Computed values

polar o-Hf0.5Zr0.5O2 with 6.25% of the cations replaced by Y and 1.56% of the O sites left vacant as compensation, (001) film, +1% biaxial strain, Hf15Zr15Y2O63 SQS cell, homogeneous polarization switching via the tetragonal phase by r²SCAN (remark: not checked against measurements; the tetragonal structure is no minimum here, so the path may pass by others) → ΔE between final and initial polarization states, E_final − E_initial, with dopants kept on their original sites 15.4 meV per formula unit, switched charge density along c divided by two (Ps) 43.5 μC/cm²
polar orthorhombic (Pca21) ZrO2 with Sc on 12.5% of the cation sites and Nb on 12.5% of the cation sites, stress-free, one quasi-random Zr24Sc4Nb4O64 cell, uniform polarization reversal with the polar and spacer layers swapping roles by r²SCAN+rVV10 (remark: not checked against measurements) → ΔE between final and initial polarization states, E_final − E_initial, with dopants kept on their original sites 2.8 meV per formula unit, switched charge density along c divided by two (Ps) 54.2 μC/cm²
polar orthorhombic (space group No. 29) ZrO2 co-substituted with Y (3.12% of cation sites) and Ga (3.12% of cation sites) plus compensating O-site vacancies (1.56% of O sites), stress-free, single Zr30YGaO63 special quasirandom structure, collective polarization reversal through the nonpolar tetragonal intermediate by DFT-LDA (remark: not checked against measurements) → ΔE between final and initial polarization states, E_final − E_initial, with dopants kept on their original sites 20.1 meV per formula unit, switched charge density along c divided by two (Ps) 43.9 μC/cm²
polar o-HfO2 with 12.5% of the cations replaced by B and 3.12% of the O sites left vacant as compensation, zero stress, one Hf28B4O62 SQS supercell, coherent switching, oxygen moving across the cation planes, Pbcm pathway by GGA-PBEsol (remark: not checked against measurements) → ΔE between final and initial polarization states, E_final − E_initial, with dopants kept on their original sites -8.5 meV per formula unit, switched charge density along c divided by two (Ps) 79.4 μC/cm²
orthorhombic Pca2_1 HfO2 doped with Sn on 6.25% of the cation sites, with uncompensated vacancies on 3.12% of the O sites, at zero stress, one Hf30Sn2O62 SQS realization, spatially uniform switching, roles of polar and spacer layers exchanged by GGA-PBEsol (remark: not checked against measurements) → ΔE between final and initial polarization states, E_final − E_initial, with dopants kept on their original sites 42.1 meV per formula unit, switched charge density along c divided by two (Ps) 49.3 μC/cm²
polar orthorhombic (Pca21) ZrO2 with Yb on 12.5% of the cation sites and compensating vacancies on 3.12% of the O sites, stress-free, one quasi-random Zr28Yb4O62 cell, uniform polarization reversal through the tetragonal structure by r²SCAN+rVV10 (remark: not checked against measurements) → ΔE between final and initial polarization states, E_final − E_initial, with dopants kept on their original sites 0.4 meV per formula unit, switched charge density along c divided by two (Ps) 36.0 μC/cm²
polar orthorhombic (Pca21) Hf0.5Zr0.5O2 with Te on 3.12% of the cation sites, at zero stress, one Zr16Hf15TeO64 SQS realization, spatially uniform switching, roles of polar and spacer layers exchanged by GGA-PBEsol (remark: not checked against measurements) → ΔE between final and initial polarization states, E_final − E_initial, with dopants kept on their original sites 0.1 meV per formula unit, switched charge density along c divided by two (Ps) 52.5 μC/cm²
polar orthorhombic (Pca21) Hf0.5Zr0.5O2 with Be on 3.12% of the cation sites and compensating vacancies on 1.56% of the O sites, stress-free, one quasi-random Zr16Hf15BeO63 cell, uniform polarization reversal with the polar and spacer layers swapping roles by r²SCAN (remark: not checked against measurements) → ΔE between final and initial polarization states, E_final − E_initial, with dopants kept on their original sites 4.3 meV per formula unit, switched charge density along c divided by two (Ps) 45.5 μC/cm²
wurtzite AlN with 8.33% Ca and 8.33% Si on the cation sublattice, (0001) layer under equibiaxial strain of -3%, one Al40Ca4Si4N48 special quasi-random cell, domain-wall-free polarity inversion through the h-BN-like layered structure by GGA-PBEsol (remark: not checked against measurements) → ΔE between final and initial polarization states, E_final − E_initial, with dopants kept on their original sites 0.8 meV per formula unit, switched charge density along c divided by two (Ps) 146.4 μC/cm²
polar orthorhombic (Pca21) HfO2 with 6.25% Ce on the cation sites, the dopants filling adjacent cation planes in turn, normal to the b axis, mechanically free Hf30Ce2O64 cell, single-domain switching, spacer layers turning polar and polar layers nonpolar by DFT-LDA (remark: not checked against measurements) → ΔE between final and initial polarization states, E_final − E_initial, with dopants kept on their original sites -0.1 meV per formula unit, switched charge density along c divided by two (Ps) 54.4 μC/cm²
polar orthorhombic (Pca21) HfO2 with Sc on 6.25% of the cation sites and Nb on 6.25% of the cation sites, stress-free, one quasi-random Hf28Sc2Nb2O64 cell, uniform polarization reversal with the polar and spacer layers swapping roles by DFT-LDA (remark: not checked against measurements) → ΔE between final and initial polarization states, E_final − E_initial, with dopants kept on their original sites 1.1 meV per formula unit, switched charge density along c divided by two (Ps) 57.5 μC/cm²
polar orthorhombic (Pca21) Hf0.5Zr0.5O2 with Si on 6.25% of the cation sites, (111) film at -1% biaxial strain, one quasi-random Hf15Zr15Si2O64 cell, uniform polarization reversal through the tetragonal structure by r²SCAN+rVV10 (remark: not checked against measurements; the tetragonal structure is distorted) → ΔE between final and initial polarization states, E_final − E_initial, with dopants kept on their original sites 11.4 meV per formula unit, switched charge density along c divided by two (Ps) 41.7 μC/cm², Ps along the film normal 24.7 μC/cm²